DFT results

| formula | space group | system | theory | remark | electronic DOS in a window of about ±0.4 eV centered on the Fermi energy [states/eV per atom] |
|---|---|---|---|---|---|
| GaN2SnZr4 | P-6m2 | neutral Ga antisite on the Zr site (site 1 of 2), 32-atom cell | r²SCAN+SOC | - | 0.397 |
| AuHfIn | P-6m2 | Mg replacing In, 1 in 12 | HISS | doubtful: the cells may differ in a second way, such as a distortion that only some of them made, so their differences needn't come from the stated change | 0.363 |